DFT results

| Crystal | System | Functional | Remark | Ga 1s binding energy shift in the initial-state approximation, relative to the Ga mean in the pristine film [eV] | Initial-state contribution to the Ga 1s binding energy shift, referenced to the same atom with no defect present [eV] |
|---|---|---|---|---|---|
| amorphous In-Ga-Zn-O (In:Ga:Zn = 1:3:2) | Ga atom (bonded to 4 O; 2.89 Å from the defect) at an O vacancy (charge 0; the missing O was bonded to 2 In and 1 Ga; nearest metals In at 1.3 Å, In at 1.8 Å, Ga at 2.9 Å, Zn at 3.3 Å and Zn at 3.5 Å) | r2SCAN | not checked against measurements; a learned potential made the glass; with the core hole its sign may differ | 0.09 | 0.45 |
| amorphous In-Ga-Zn-O (In:Ga:Zn = 2:3:1) | Ga atom (bonded to 5 O; to 6 O without the defect; 2.52 Å from the defect) at an O vacancy holding two H (charge 0; as two H on metals; the missing O was bonded to 1 In and 2 Ga; nearest metals Ga at 2.0 Å, In at 2.1 Å, Ga at 2.5 Å, In at 3.0 Å and Ga at 3.4 Å) | r2SCAN | not checked against measurements; a learned potential made the glass; with the core hole its sign may differ | 0.03 | 0.17 |
| a-InGaO (In:Ga = 1:5) | Ga atom (bonded to 4 O; 3.89 Å from the defect) at an O vacancy holding two H (charge +2; as one H on metal and a hydroxyl; the missing O was bonded to 3 Ga; nearest metals Ga at 1.9 Å, Ga at 2.2 Å, Ga at 2.3 Å, In at 3.5 Å and Ga at 3.7 Å) | r2SCAN | not checked against measurements; a learned potential made the glass; without the cell's charged background, about 0.2 eV higher per unit of positive charge; with the core hole its sign may differ | 0.33 | 0.04 |
| amorphous In-Ga-Zn-O (In:Ga:Zn = 1:2:1) | Ga atom (bonded to 4 O; 3.49 Å from the defect) at an O vacancy with two H 2.2 and 4.7 Å away (charge +2; as one H on metal and a hydroxyl; the missing O was bonded to 2 In, 1 Ga and 1 Zn; the metals nearest to the vacant site are Zn at 2.0 Å, Ga at 2.1 Å, In at 2.5 Å, In at 2.9 Å and Ga at 3.2 Å) | r2SCAN | not checked against measurements; a learned potential made the glass; without the cell's charged background, about 0.2 eV higher per unit of positive charge; with the core hole its sign may differ | -0.45 | 0.01 |
| amorphous Ga-Zn oxide (Ga:Zn = 5:1) | Ga atom (bonded to 5 O; 3.84 Å from the defect) at an O vacancy holding one H (charge -1; as H on metal; the missing O was bonded to 2 Ga and 1 Zn; nearest metals Ga at 1.4 Å, Ga at 1.8 Å, Zn at 2.8 Å, Ga at 3.2 Å and Ga at 3.3 Å) | r2SCAN | not checked against measurements; a learned potential made the glass; metals trap two of the electrons; without the cell's charged background, about 0.2 eV higher per unit of positive charge; with the core hole its sign may differ | 0.03 | -0.10 |
| a-InGaO (In:Ga = 2:1) | Ga atom (bonded to 4 O; 2.32 Å from the defect) at interstitial H (charge -1; as H on metal; nearest metals In at 1.9 Å, In at 1.9 Å, Ga at 2.3 Å, In at 3.2 Å and Ga at 3.3 Å) | r2SCAN | not checked against measurements; a learned potential made the glass; usually not the lowest form at this charge; without the cell's charged background, about 0.2 eV higher per unit of positive charge; with the core hole its sign may differ | 0.41 | 0.13 |
| low-density amorphous structure of InGaZnO$_4$ at 4.75 grams per cubic centimetre | Ga atom (bonded to 4 O; 3.62 Å from the defect) at an O vacancy (charge +2; the missing O was bonded to 3 In and 1 Ga; nearest metals In at 2.0 Å, In at 2.2 Å, Ga at 2.4 Å, In at 2.8 Å and Zn at 3.6 Å) | r2SCAN | not checked against measurements; a learned potential made the glass; includes a lasting rearrangement of the glass; without the cell's charged background, about 0.2 eV higher per unit of positive charge; with the core hole its sign may differ | -0.32 | 0.38 |
| amorphous In-Ga-Zn-O (In:Ga:Zn = 2:1:3) | Ga atom (bonded to 4 O; 2.33 Å from the defect) at an O vacancy holding two H (charge +2; as one H on metal and a hydroxyl; the missing O was bonded to 1 Ga and 3 Zn; nearest metals Zn at 1.9 Å, Zn at 2.0 Å, Zn at 2.3 Å, Ga at 3.1 Å and Zn at 3.4 Å) | r2SCAN | not checked against measurements; a learned potential made the glass; without the cell's charged background, about 0.2 eV higher per unit of positive charge; with the core hole its sign may differ | 0.06 | 0.26 |
| a-InGaO (In:Ga = 1:2) | Ga atom (bonded to 4 O; 2.98 Å from the defect) at an O vacancy holding one H (charge +1; as H on metal; the missing O was bonded to 2 In and 1 Ga; nearest metals Ga at 1.9 Å, In at 2.7 Å, Ga at 3.0 Å, Ga at 3.2 Å and In at 3.2 Å) | r2SCAN | not checked against measurements; a learned potential made the glass; without the cell's charged background, about 0.2 eV higher per unit of positive charge; with the core hole its sign may differ | -0.08 | 0.07 |
| Ga$_2$O$_3$ with an amorphous structure | Ga atom (bonded to 5 O; to 4 O without the defect; 3.69 Å from the defect) at an O vacancy (charge +2; the missing O was bonded to 3 Ga; nearest metals Ga at 2.0 Å, Ga at 2.2 Å, Ga at 2.6 Å, Ga at 3.1 Å and Ga at 3.4 Å) | r2SCAN | not checked against measurements; a learned potential made the glass; without the cell's charged background, about 0.2 eV higher per unit of positive charge; with the core hole its sign may differ | 0.53 | 0.62 |
| a-GaZnO (Ga:Zn = 1:2) | Ga atom (bonded to 4 O; 3.41 Å from the defect) at an O vacancy holding two H (charge 0; as two H on metals; the missing O was bonded to 1 Ga and 3 Zn; nearest metals Ga at 1.8 Å, Zn at 2.1 Å, Zn at 2.2 Å, Zn at 3.1 Å and Zn at 3.2 Å) | r2SCAN | not checked against measurements; a learned potential made the glass; includes a lasting rearrangement of the glass; with the core hole its sign may differ | -0.04 | 0.16 |
| amorphous In-Ga-Zn-O (In:Ga:Zn = 1:1:2) | Ga atom (bonded to 4 O; 3.74 Å from the defect) at an O vacancy (charge 0; the missing O was bonded to 1 Ga and 3 Zn; nearest metals Ga at 1.4 Å, Zn at 1.7 Å, Zn at 1.7 Å, Zn at 2.3 Å and Zn at 3.3 Å) | r2SCAN | not checked against measurements; a learned potential made the glass; with the core hole its sign may differ | -0.09 | -0.07 |